Computed values

* (11-20) Mo3NiGe3Si surface in R3, nonmagnetic calculation: DFT (r2SCAN) γ_surf 1.67 J/m2
* ordered Hg0.5Zn0.5Se in I-42d: hybrid DFT (HSE06) calculated VBM–CBM gap 1.00 eV